Within r2SCAN meta-GGA, Y9AcN10 [P4/nmm] is found to have a volume of 15.4 Å³ per atom.